Calculated properties

When the Si$_{0.75}$Ge$_{0.25}$/Si(110) heterojunction with Br incorporated interstitially at the interface (1.19×10¹⁴ cm⁻²) is calculated with r2SCAN meta-GGA (remark: another sort of site lies lower; the alloy is an ordered stand-in), the segregation energy (from the interior of Si) is -0.09 eV, the segregation energy (from the interior of Si0.75Ge0.25) is 0.02 eV and the partition energy (inside Si0.75Ge0.25 less inside Si) is -0.11 eV.
When Zn in place of Ge or Si at the interface of Ge on Si0.25Ge0.75(001) (0.79×10¹⁴ per cm²) is calculated with r2SCAN meta-GGA (remark: the alloy is an ordered stand-in), the segregation energy (from the interior of Si0.25Ge0.75) is -0.19 eV and the segregation energy (from the interior of Ge) is 0.06 eV.
When CoSi$_2$/Si(001) contact with a half-occupied Co interface layer and Ge dopant atoms on interfacial Si sites (1.69×10¹⁴ cm⁻²) is calculated with r2SCAN meta-GGA (remark: the contact is strongly strained; an idealized interface; this method failed its lab check), the segregation energy (from the interior of Si) is -0.02 eV, the segregation energy (from the interior of CoSi2) is -0.68 eV and the partition energy (inside CoSi2 less inside Si) is 0.66 eV.
We ran r2SCAN meta-GGA on Te in place of Si at the interface of Sc3Si5(11-20) on Si(001) (0.56×10¹⁴ per cm²) (remark: an idealized interface; this method failed its lab check) and found that its segregation energy (from the interior of Si) is -2.75 eV, its segregation energy (from the interior of Sc3Si5) is -0.36 eV and its shift of the electron barrier (doped less clean) is 0.00 eV.
We ran r2SCAN meta-GGA on interstitial Cl at the SiO$_2$/Si$_{0.5}$Ge$_{0.5}$(001) interface (0.81×10¹⁴ cm⁻²) (remark: a nearly equal site gives another shift; an idealized interface; this method failed its lab check) and found that its segregation energy (from the interior of Si0.5Ge0.5) is -2.43 eV and its potential step from the dopant (rise of SiO2's bands against Si0.5Ge0.5's) is 0.14 eV.
We ran r2SCAN meta-GGA on the Si/Si$_{0.75}$Ge$_{0.25}$(001) heterostructure with Se replacing an interfacial Ge or Si atom (0.83×10¹⁴ cm⁻²) (remark: the alloy is an ordered stand-in) and found that its segregation energy (from the interior of Si0.75Ge0.25) is 0.01 eV and its segregation energy (from the interior of Si) is -0.05 eV.
We ran r2SCAN meta-GGA on substitutional Y on the Ti site at the Ti$_5$Si$_3$(10-11)/Si(001) interface (1.69×10¹⁴ cm⁻²) (remark: the contact is strongly strained; an idealized interface; this method failed its lab check) and found that its segregation energy (from the interior of Ti5Si3) is -1.35 eV.
We ran r2SCAN meta-GGA on Cl as an interstitial at the interface of C49-TiSi2(021) on Si(110) (0.6×10¹⁴ per cm²) (remark: another sort of site lies lower; the contact is strongly strained; an idealized interface; this method failed its lab check) and found that its segregation energy (from the interior of Si) is -3.72 eV and its segregation energy (from the interior of C49-TiSi2) is -5.92 eV.
When interstitial Cl at the Al$_{0.25}$Ga$_{0.75}$N/GaN(0001) interface (2.85×10¹⁴ cm⁻²) is calculated with r2SCAN meta-GGA (remark: a nearly equal site gives another shift), the segregation energy (from the interior of GaN) is -0.07 eV, the segregation energy (from the interior of Al0.25Ga0.75N) is -0.09 eV, the partition energy (inside Al0.25Ga0.75N less inside GaN) is 0.02 eV and the shift of the band offsets (Al0.25Ga0.75N less GaN) is 1.11 eV.
When Ge in place of Ga at the interface of Pt(001) on GaAs(001) (1.56×10¹⁴ per cm²) is calculated with r2SCAN meta-GGA (remark: the reference site may not be converged; an idealized interface; this method failed its lab check on Si and Ge), the segregation energy (from the interior of GaAs) is -1.22 eV.
When substitutional Be on the Ge site at the GaAs/Ge(110) interface (1.46×10¹⁴ cm⁻²) is calculated with r2SCAN meta-GGA, the segregation energy (from the interior of Ge) is -0.13 eV.
When Ge-for-Si substitution at the abrupt interface of SiO$_2$ with (001)-oriented Si (0.42×10¹⁴ cm⁻²) is calculated with r2SCAN meta-GGA (remark: an idealized interface; this method failed its lab check), the segregation energy (from the interior of Si) is -0.06 eV and the potential step from the dopant (rise of SiO2's bands against Si's) is -0.01 eV.